Calculated properties

WS2 containing 10^20 Ta atoms/cm³, grown at 900 °C and anion richness 0 (0 = anion-poor, 1 = anion-rich) / VASP (PBEsol with hybrid band edges) (remark: an upper limit) / common logarithm of the compensating charge per cubic centimetre: 12